- monoclinic HfO2 (P21/c), Ti on Hf's site next to interstitial N, charge +2, spin 1/2, about C1 symmetry, nucleus: O with 1 N at 1.36 Å, 1 Ti at 2.22 Å and 2 Hf at 2.29 to 2.40 Å, 1.36 Å from the atom with the most spin: HSE06 isotropic part of the ¹⁷O hyperfine tensor -14.8 MHz, axial component of the ¹⁷O hyperfine tensor, (A∥ − A_iso)/2 -22.3 MHz, ¹⁷O quadrupole coupling constant -11.6 MHz, asymmetry of the EFG tensor 0.40, integrated spin magnetization in the atom's Voronoi volume 0.115 electrons, PAW-sphere s spin population of the atom 0.002 electrons